{"formula": "K3NbSe2Te2", "sg": "Fmm2, No. 42", "xc": "r2SCAN meta-GGA", "volume per atom [Å^3/atom]": 36.5}
{"formula": "GeS2", "sg": "Fdd2", "case": "(100) surface, 9.2 Å film", "xc": "HSE06 hybrid DFT", "conduction band minimum below the vacuum level [eV]": 3.66}
{"formula": "Ba6Au2Al", "sg": "Fmmm", "xc": "r2SCAN meta-GGA", "cell parameter a [Å]": 5.829, "cell parameter along the b axis [Å]": 15.40, "c lattice constant [Å]": 17.37}
{"formula": "K2HF", "sg": "R-3m, No. 166", "xc": "HISS", "effective mass of electrons [m0]": 0.57}